AlAsO3 [R-3, No. 148], p-type carriers | HSE06 + spin-orbit coupling | 600 K Seebeck coefficient when doped to 1e+18 carriers per cubic centimeter 591 μV K⁻¹ | 600 K Seebeck coefficient when doped to 1e+19 carriers per cubic centimeter 393 μV K⁻¹ | 600 K Seebeck coefficient when doped to 1e+20 carriers per cubic centimeter 206 μV K⁻¹ | 600 K Seebeck coefficient when doped to 1e+21 carriers per cubic centimeter 72 μV K⁻¹